First-principles data

Task: estimate the PET-OMAD-S (machine-learned potential) result for AlBNP (space group #156).
Answer: elastic constant C44 69.01 GPa, Poisson's ratio (Hill average) 0.247, longitudinal speed of sound in a polycrystal 10.00 km/s, transverse speed of sound in a polycrystal 5.799 km/s and elastic Debye temperature 851.0 K

Q: What does PET-OMAD-S (machine-learned potential) give for AuCu2 (space group #227)?
A: The bulk modulus is 160 GPa.

Task: estimate the revPBE result for CrB-type VB (space group Cmcm).
Answer: density of states within about 0.2 eV of the Fermi level 0.291 states/eV per atom and mean Fermi velocity 4.019 10⁵ m/s

Task: estimate the r2SCAN result for sinoite (disilicon dinitride oxide).
Answer: hole mass (harmonic mean over directions) 2.373 m_e